Calculated properties

a-SiO2 (4.1 OH/nm²), C atom (in a molecule with no bond to the surface; bonded to O and Co; one of 2 alike) of intact adsorbed CoCp(CO)2, adsorbed at an areal density of 0.69/nm²; r2SCAN ΔSCF on r2SCAN+rVV10 geometries (remark: its lab check passed, but had no case like this; one small patch, and a learned potential made the glass; the surface is metastable, as it has a lower form); C 1s core ionization energy (relative to the vacuum level of the surface with no adsorbate, calibrated using one experimental peak): 292.55 eV